CHf₂Se MAX phase, (0001) plane strained biaxially by +2.4%
functional: SCAN
average volume per atom: 16.1 Å^3/atom